Task: estimate the r2SCAN-D4//ωB97X-D3(BJ) result for dissociative ionization of gaseous SnCl2Br2 into SnCl2Br + Br⁺ + 2 e⁻ by electron impact (remark: not checked against measurements).
Answer: thermochemical threshold at 0 K 14.75 eV